Crystal & Symmetry & System & Theory & Remark & Result & experimental value \\
\hline
AgCu$_{4}$CoSn$_{2}$ & Pmm2 & - & DFT-r2SCAN & doubtful & lattice constant a 4.318 Å; lattice constant c 4.836 Å & - \\
Zr2PtNi & P21/m & - & DFT-r2SCAN & - & lattice constant a 5.395 Å; lattice constant b 4.165 Å; lattice constant c 6.727 Å; density 10.10 g/cm³; mean distance to the nearest neighbour 2.716 Å; β of the conventional cell 108.5 ° & - \\
CdZn6Te7 & R3m & - & DFT-r2SCAN & - & lattice constant a 4.363 Å; lattice constant c 75.06 Å; density 5.628 g/cm³; mean distance to the nearest neighbour 2.657 Å & - \\
Pt$_{3}$Ni$_{3}$GeSi$_{2}$ & I$\bar{4}$m2 & under 6 GPa pressure & DFT-r2SCAN & - & lattice constant a 3.761 Å; lattice constant c 17.73 Å; density 11.78 g/cm³; mean distance to the nearest neighbour 2.360 Å; shortest distance from Ni to its first shell of neighbours 2.331 Å; longest distance from Ni to its first shell of neighbours 2.824 Å & - \\
Fe$_{2}$PtPdNi$_{4}$ & Pmm2 & - & DFT-r2SCAN & - & lattice constant a 3.626 Å; lattice constant b 3.670 Å; lattice constant c 7.316 Å; density 11.05 g/cm³; mean distance to the nearest neighbour 2.521 Å & - \\
Ni$_{2}$Ag$_{2}$In$_{5}$Bi & P3m1 & under 2 GPa pressure & DFT-r2SCAN & - & lattice constant a 4.516 Å; lattice constant c 11.66 Å; density 8.996 g/cm³; mean distance to the nearest neighbour 2.746 Å; shortest distance from In to its first shell of neighbours 2.632 Å; longest distance from In to its first shell of neighbours 3.459 Å & - \\
W$_{4}$Ir$_{2}$PtAg & Pmm2 & +0.5% equibiaxial strain in (001) & DFT-r2SCAN & - & lattice constant a 2.777 Å; lattice constant b 4.511 Å; lattice constant c 9.814 Å; density 19.22 g/cm³; mean distance to the nearest neighbour 2.765 Å; shortest distance from Ir to its first shell of neighbours 2.754 Å & - \\
Hf$_{2}$TiPtSe$_{8}$ & P2/m & under 2 GPa pressure & r²SCAN+rVV10 & - & lattice constant a 6.220 Å; lattice constant b 3.669 Å; lattice constant c 11.80 Å; density 7.597 g/cm³; mean distance to the nearest neighbour 2.566 Å; mean distance from the Hf site to its 6 nearest neighbours 2.641 Å & - \\
In2MoO6 & I-42m & - & DFT-r2SCAN & - & lattice constant a 3.972 Å; lattice constant c 14.76 Å; density 6.013 g/cm³; mean distance to the nearest neighbour 1.956 Å & - \\
ordered Si$_{0.5}$Sn$_{0.25}$Ge$_{0.25}$ & C2/m & - & DFT-r2SCAN & - & lattice constant a 9.176 Å; lattice constant b 4.795 Å; lattice constant c 5.601 Å; β of the conventional cell 121.6 ° & - \\
ordered Sn$_{0.5625}$Si$_{0.4375}$ & P3m1 & under 2 GPa pressure & DFT-r2SCAN & - & lattice constant a 4.225 Å; lattice constant c 28.12 Å; density 4.832 g/cm³; mean distance to the nearest neighbour 2.555 Å; shortest distance from Sn to its first shell of neighbours 2.553 Å; longest distance from Sn to its first shell of neighbours 2.794 Å & - \\
MgMnRu4Ga2 & P4/mmm & at 5 GPa & DFT-PBEsol & - & lattice constant a 4.185 Å; lattice constant c 5.987 Å; density 9.865 g/cm³; mean distance to the nearest neighbour 2.556 Å; shortest distance from Mg to its first shell of neighbours 2.607 Å; longest distance from Mg to its first shell of neighbours 2.607 Å & - \\
Ba$_{5}$SnS$_{6}$ & C2/m & +1.5% equibiaxial strain in (100) & DFT-HSE06 & - & lattice constant a 7.651 Å; lattice constant b 13.61 Å; lattice constant c 7.849 Å; density 4.315 g/cm³; mean distance to the nearest neighbour 3.120 Å; shortest distance from Ba to its first shell of neighbours 3.157 Å & - \\
Ru2PtGa3 & P4/mmm & - & DFT-PBEsol & - & lattice constant a 3.041 Å; lattice constant c 8.952 Å; density 12.17 g/cm³; mean distance to the nearest neighbour 2.584 Å & - \\
Nb4Au & Fmmm & +2.4% uniaxial strain along [001] & DFT-r2SCAN & - & lattice constant a 3.397 Å; lattice constant b 4.386 Å; lattice constant c 23.99 Å; density 10.56 g/cm³; mean distance to the nearest neighbour 2.774 Å; shortest distance from Au to its first shell of neighbours 2.774 Å & - \\
CO2 & P42/mnm & at 6 GPa & r²SCAN+rVV10 & - & lattice constant a 3.812 Å; lattice constant c 4.373 Å; density 2.301 g/cm³; mean distance to the nearest neighbour 1.158 Å; shortest distance from C to its first shell of neighbours 1.158 Å; longest distance from C to its first shell of neighbours 1.158 Å & CO2 (solid, Pa-3) at ambient pressure: density = 1530 kg/m³ (194 K) \\